DFT results

Crystal & Symmetry & System & Theory & Remark & Result \\
\hline
(101) surface of α-cristobalite SiO2 with 4.9 Q³ silanols/nm² & - & band of the antisymmetric C-H stretch of CH3 bonded to N (the lower in wavenumber of 2 such; 3 modes per cell) at the reacting site after the step O-SiMe3* + Sn(NMe2)4 → O-Sn(NMe2)3* + SiMe3(NMe2) (earlier: SiMe3(NMe2) binds at O-H and loses NMe2 as HNMe2), cell area 1.6 nm² & r2SCAN+rVV10 & such values missed their lab check in r2SCAN+rVV10; the product may have lower forms & ω_harm (lowest mode of the band) 3024 cm⁻¹; maximum harmonic wavenumber among the band's modes 3058 cm⁻¹; harmonic vibrational wavenumber for light polarised along the surface normal 3029 cm⁻¹; band position (harmonic, electric vector parallel to the surface) 3035 cm⁻¹ \\
alpha-aluminium oxide & No. 167 & nearest-neighbor La_{Al}–O_{i} pair, charge 0, C1 symmetry, local vibrational mode: the 2nd highest of 2, mainly a stretch of Al-O & r2SCAN meta-GGA & its lab check passed, but had no case like this; may lie within the host's longitudinal optical band & Δω_harm (¹⁶O → ¹⁸O at the defect O) -6.3 cm⁻¹ \\
(100) surface of TiN, initially bare, where 11.2 N per nm² are each replaced by 2 O & - & recoil ejection of TiO from the surface, TiO with its shared ligands kicked outward normal to the surface, its Ti bonded to 4 surface O atoms and its O atoms making 2 bonds to surface Ti, Ti 0.44 Å under the uppermost atom, 0.71 nm², 0 K & r2SCAN meta-GGA & - & pre-kick mean Ti-O bond length to the surface 2.09 angstrom; pre-kick mean O-Ti bond length to the surface 2.19 angstrom; d_Ti–O (intragroup, before kick) 1.84 angstrom; initial net Bader charge of the group 0.90 e; initial Bader charge of the Ti recoil atom 2.09 e; average net atomic charge (Bader) per O atom bonded to it before the recoil is applied -1.18 e \\
surface reaction CH2OH(a) → HCHO(a) + H(a) on the Si termination of HfSi(210) (unit cell axes b < c < a) & - & - & rev-vdW-DF2 & this method missed its lab check & activation barrier relative to the adsorbed reactant 0.57 eV \\
bare (0001)-oriented cobalt surface & - & surface Co atom (bonded to 9 Co, and to P of the adsorbate; level with the adsorbate-free surface's top heavy atom; one of 3 alike) beside reacted PCl3 (split into P (on Co) and 3 × Cl (on Co)), areal coverage of 1.19 per square nanometer & PBEsol ΔSCF on r2SCAN+rVV10 geometries & its lab check passed, but had no case like this; other products may be lower; about the mean of a spin-split line & Co 2p3/2 chemical shift referenced to the substrate's own Co 2p3/2 line -0.08 eV \\
HfZrO4 (hafnium zirconate) & No. 7 & nearest-neighbor La_{Hf}–Ta_{Hf} pair, polar orthorhombic phase, Hf and Zr in alternate (001) planes, charge +1, spin 1/2, about C1 symmetry, nucleus: Zr with 7 O at 2.03 to 2.29 Å, 4.03 Å from the atom with the most spin & PBEsol on HSE06 geometries & a lower, rearranged state exists; the isotropic part is numerically unsure by about 3 MHz; the isotropic part lacks core polarization & isotropic component of the ⁹¹Zr hyperfine tensor -8.52 MHz \\
Si_Hf substitutional defect near the interface of Hf0.5Zr0.5O2(100) in its orthorhombic phase on amorphous SiO2 & - & 6.3 Å into orthorhombic Hf0.5Zr0.5O2 from interface 1, site bonded to 7 O & HSE06 hybrid DFT & one site in one model & total spin magnetic moment (q = +2) 0.00 μB; distance from the Si atom to its nearest bonded neighbor, O, in the +2 charge state 1.617 angstrom; IAO charge on the silicon atom (q = +2) 1.71 e \\
t-Hf0.5Zr0.5O2 (101) slab in vacuum (P42/nmc, 6 cation layers) & - & indexed on a 3.6 × 3.6 × 5.2 Å cell, Hf and Zr in alternate planes, bare, doped with 1 La for Hf and 1 F for O per 45 Å² cell, dopants in the second cation layer & r2SCAN on r2SCAN+rVV10 geometries & the same calculation in r2SCAN+rVV10 missed its lab check; includes a move of the F to the surface; the doped film is only metastable with the dopants in the middle & dopant segregation energy (mid-film reference, negative when segregation is favored) -0.233 eV per La \\